First-principles data

| Compound | Space group | Case | Method | Remark | Result |
|---|---|---|---|---|---|
| am-InGaZnO4 | - | O atom (neighbours Ga at 1.93 Å (which has 5 O), Zn at 2.15 Å (4 O), In at 2.23 Å (6 O), In at 2.23 Å (4 O); 2.47 Å from the defect) at an O vacancy (charge +2; the missing O was bonded to 1 In, 1 Ga and 1 Zn; nearest metals Ga at 2.1 Å, Zn at 2.1 Å, In at 2.5 Å, Ga at 3.0 Å and Zn at 3.4 Å) | r2SCAN ΔSCF | not checked against measurements; a learned potential made the glass; without the cell's charged background, about 0.2 eV higher per unit of positive charge | ΔBE(O 1s) relative to the O mean in the defect-free film 0.39 eV |
| alpha-quartz SiO2 | No. 154 | Sn_Si-H_i associate, charge -1, atom: O with 1 H at 0.99 Å and 1 Si at 1.58 Å, 1.0 Å from the defect | HSE06 ΔSCF on r2SCAN geometries | such values missed their lab check | change in oxygen 1s binding energy from its perfect-crystal value -2.02 eV |